According to DFT (r2SCAN), rhombohedral Mg4Pt2Au (space group R-3m) has a 5d-projected electron count per Pt site in the occupied bands of 9.5, an occupied Pt 5d band centre relative to EF of -3.14 eV, a 5d-projected electron count per Au site in the occupied bands of 9.8 and an occupied Au 5d band centre relative to EF of -5.15 eV.

According to DFT (r2SCAN), orthorhombic Co3Al (space group Cmcm) has an average partial charge on cobalt by Bader partitioning of -0.63 e and an average partial charge on aluminum by Bader partitioning of 1.90 e.